Calculated properties

Formula; Case; Method; Remark; Static permittivity perpendicular to c (at fixed strain); Static permittivity along c (at fixed strain)
wz-GaN with a cation-site Y concentration of 50%; unstressed, disorder represented by a single Ga24Y24N48 quasirandom cell; LDA; not checked against measurements; 13.26; 18.20
wurtzite AlN with Mg on 4.17% of the cation sites and Ti on 4.17% of the cation sites; stress-free, one quasi-random Al44Mg2Ti2N48 cell; HSE06; -; 8.06; 9.77
wurtzite Al0.75Sc0.25N with Y on 2.08% of the cation sites; stress-free, one quasi-random Al35Sc12YN48 cell; r²SCAN+rVV10; -; 9.22; 12.19
wurtzite AlN with Ca on 16.7% of the cation sites and Si on 16.7% of the cation sites; (0001) film at -2% biaxial strain, one quasi-random Al32Ca8Si8N48 cell; PBEsol; not checked against measurements; 9.36; 11.43